DFT results

[PET-OMAD-S (machine-learned potential)] monoclinic CaMgZn4As4 (calcium magnesium zinc arsenide) (P2/m, #10): V/N = 20 A^3/atom
[GGA-PBE] Pb2SSe (R-3m), +3% uniaxial strain along [0001]: average transverse strain = -0.965 %
[GGA-PBEsol] trigonal Co-Ag-Al compound CoAg2Al (P3m1, #156), at 10 GPa: DOS near EF (about ±0.2 eV) = 0.603 states/eV per atom, average Fermi velocity = 4.169 10⁵ m/s, spin polarization near the Fermi level = -27.38 %, highest spin moment of any atom = 0.881 Bohr magnetons
[GGA-PBE] orthorhombic Ta-W compound TaW6 (Fmmm, #69), biaxially strained by -1% in the (010) plane: DOS near EF (about ±0.2 eV) = 0.395 states/eV per atom, total energy per atom referenced to zero strain = 5.742 meV per atom, average in-plane normal stress (+ tensile, − compressive) = -5.273 GPa
[PET-OMat-S (machine-learned potential)] trigonal Pb3Si2C3 (P3m1, #156) (remark: doubtful: it includes the strain energy of another functional's geometry): heat of formation = 0.6 eV atom⁻¹
[PBE+D3] trigonal TlAlPAs (P3m1, #156) (remark: doubtful: it includes the strain energy of another functional's geometry): heat of formation = -0.1 eV atom⁻¹
[MACE-MPA-0 (machine-learned potential)] In2Ga3Al3N8 (Pm): incompressibility = 158 GPa
[DFT-LDA] cubic YCl (yttrium chloride) (F-43m, #216): calculated VBM–CBM gap = 0.0 eV
[GGA-PBEsol] orthorhombic Mn2ZnS3 (manganese zinc sulfide) (Immm, #71) (remark: not the ground state): maximum first-shell bond length around sulfur = 2.503 Å
[GGA-PBEsol] monoclinic La2ScAlO6 (lanthanum scandium aluminum oxide) (C2/m, #12), with the lattice vectors of La2LuAlO6: calculated Eg (direct) = 3.992 eV
[MACE-MPA-0 (machine-learned potential)] tetragonal NaAlH4 (sodium aluminum hydride) (I-4m2, #119): heat of formation = -0.1 eV atom⁻¹ [experiment: NaAlH4 (I41/a): formation enthalpy = -115.5 kJ/mol, or -0.1995 eV/atom (298 K)]
[PBE+D3(BJ)] monoclinic AlB2N2P (Cm, #8) (remark: without LO-TO splitting): highest optical phonon frequency at Γ = 1379 cm^-1
[GGA-PBEsol] TiMoC (R3m): heat of formation = -0.5 eV atom⁻¹
[SevenNet-l3i5 (machine-learned potential)] tetragonal ordered Hf0.5Zr0.5N (P4/mmm, #123), biaxially strained by +3% in the (001) plane: total energy per atom referenced to zero strain = 33.17 meV per atom, average in-plane normal stress (+ tensile, − compressive) = 13.76 GPa
[PBE+D3(BJ)] In2PI (P3m1), +1.6% biaxial strain in the (0001) plane: strain component in the direction normal to (0001) = -1.126 %
[HSEsol] SnReS3Se (P3m1), at 1.5 GPa: magnetization M = 0.5 μB per atom
[PET-OMAD-S (machine-learned potential)] tetragonal MoZrCN (P4/mmm, #123), with the lattice vectors of HfZrCN: C44 = 90.80 GPa, polycrystalline Poisson's ratio ν (Hill average) = 0.263, polycrystalline longitudinal sound velocity = 6.845 km s⁻¹, polycrystalline transverse sound velocity = 3.882 km s⁻¹, θD from the mean sound velocity = 561.2 K
[mBJ] trigonal ordered ZnS0.875Se0.125 (P3m1, #156): orientationally averaged effective hole mass (harmonic average) = 0.578 mₑ
[PET-MAD-S 1.6 (machine-learned potential)] rhombohedral ordered HgS0.5Se0.5 (R-3m, #166): incompressibility = 65 GPa
[PBE+D3(BJ)] monoclinic ordered InTe0.375Se0.375S0.25 (Pm, #6), biaxially strained by +1% in the (001) plane: total energy per atom referenced to zero strain = 1.284 meV per atom, average in-plane normal stress (+ tensile, − compressive) = 0.631 GPa
[GGA-PBE] rhombohedral ScZnAlO4 (scandium zinc aluminum oxide) (R3m, #160): calculated Eg (direct) = 3.442 eV
[r2SCAN meta-GGA] C14 Laves phase ThMn2 (P63/mmc), +3% shear strain between [0001] and [1-100]: mean distance to the closest neighbouring atom = 2.875 Å, minimum first-shell distance around Mn = 2.685 Å, maximum first-shell bond length around manganese = 3.344 Å
[r2SCAN meta-GGA] orthorhombic ordered CoGe0.5Si0.5 (Pmn2_1, #31) (remark: doubtful: it includes the strain energy of another functional's geometry): heat of formation = -0.3 eV atom⁻¹
[GGA-PBE] NbAsO5 (P4/nmm), -1% uniaxial strain along [110] (remark: doubtful): orientationally averaged effective hole mass (harmonic average) = 2.101 mₑ